First-principles data

CaMgSn5 [Cmmm] by DFT-r2SCAN -> tin 5s occupation number per atom 1.6, centre of gravity of the occupied Sn 5s states with respect to the Fermi energy -6.92 eV, tin 5p occupation number per atom 2.8, centre of gravity of the occupied Sn 5p states with respect to the Fermi energy -2.82 eV